First-principles data

Ag2AuNpO6 in C2/m, monoclinic was studied in r²SCAN, where its computed SOC-corrected minimum direct gap equals 0.38 eV.

Within r²SCAN+rVV10, ordered CsHg0.5Cd0.5Br3 in P2_1/c, monoclinic is found to have a computed SOC-corrected minimum direct gap of 0.60 eV.

Within r²SCAN+rVV10, Cs5AcO4 in C2/m, monoclinic is found to have a computed SOC-corrected minimum direct gap of 1.62 eV.

Within r²SCAN, CaAgTeF in P4/nmm is found to have a computed SOC-corrected minimum direct gap of 1.64 eV.